Simulation summary

Crystal; Symmetry; Case; Method; Remark; Result
wurtzite aluminum nitride; P63mc; B_Al–Be_Al, charge 0, spin 1/2, about C1 symmetry; r2SCAN on HSE06 geometries; -; "net spin on all the Al atoms 0.01 electrons; net spin on all the B atoms -0.02 electrons; net spin on all the Be atoms 0.01 electrons; net spin on all the N atoms 1.00 electrons"
sapphire (alumina); -; Y_Al–H_i, charge 0, spin 1/2, about C1 symmetry; r2SCAN on HSE06 geometries; this charge is never the stable one; "net spin on all the Al atoms 0.02 electrons; net spin on all the H atoms 0.66 electrons; net spin on all the O atoms 0.33 electrons; net spin on all the Y atoms 0.00 electrons"